According to r²SCAN+U, the nickel tantalum oxide Ni₄Ta₂O₉ (space group P3̄c1) has a compression modulus of 192 GPa.
According to r²SCAN+rVV10, K2SrAu4 (space group R-3m) has a compression modulus of 15 GPa.
At the r2SCAN level, the hafnium nickel rhodium boride Hf₂Ni₂Rh₄B (space group I4/mmm) shows a compression modulus of 231 GPa.
At the r²SCAN+rVV10 level, La₅Sb₄Te (space group Immm) shows a compression modulus of 58 GPa.
At the r2SCAN level, NaAu₂Ga intermetallic (space group Pnma) shows a compression modulus of 63 GPa.
At the r²SCAN+rVV10 level, In2SnBi2 (space group C2/m) shows a compression modulus of 46 GPa.
Experimentally, Mo2N (phase not stated) has a bulk modulus of 301 GPa. At the r2SCAN level, tetragonal Mo₂N shows a compression modulus of 319 GPa.
According to r2SCAN, GeSe₂ (space group Fdd2) has a compression modulus of 14 GPa.
At the r2SCAN level, Ho₂Pd₆Be intermetallic (space group Fm3̄m) shows a compression modulus of 144 GPa.
According to r2SCAN, the dysprosium gallium sulfide Dy₄GaS₂ (space group Cmcm) has a compression modulus of 81 GPa.
At the r2SCAN level, the rubidium lanthanum sulfide RbLaS₂ (space group R3̄m) shows a compression modulus of 40 GPa.
According to r2SCAN, Mg3Fe8Cd (space group R3m) has a compression modulus of 102 GPa.
According to r2SCAN, Sn3WO6 (space group R3) has a compression modulus of 26 GPa.
According to r²SCAN+rVV10, Rb2Al2Sb2O7 (space group P-3m1) has a compression modulus of 54 GPa.
At the r2SCAN level, the yttrium platinum silicide Y₂PtSi (space group Amm2) shows a compression modulus of 98 GPa.
According to PBEsol, YTiNi (space group P4/nmm) has a compression modulus of 97 GPa.
According to r2SCAN, Ga₂SiTe (space group I4̄2d) has a compression modulus of 57 GPa.
At the r2SCAN level, Ba8Zr3Sb4O24 (space group I4/mmm) shows a compression modulus of 138 GPa.
At the r2SCAN level, the silver magnesium indium selenide AgMg₂InSe₄ (space group Pmn2₁) shows a compression modulus of 49 GPa.
At the r2SCAN level, the strontium copper silicide Sr₃Cu₂Si₃ (space group Cmcm) shows a compression modulus of 55 GPa.
According to r2SCAN, the indium molybdenum oxide In₂MoO₆ (space group P4₂/mnm) has a compression modulus of 189 GPa.
According to r2SCAN, the iron boride Fe₂B₇ (space group Pbam) has a compression modulus of 267 GPa.
According to r2SCAN, Ac₂GeO₅ (space group Pnma) has a compression modulus of 132 GPa.
At the r2SCAN level, the lithium neodymium sulfide LiNd₂S₃ (space group Immm) shows a compression modulus of 65 GPa.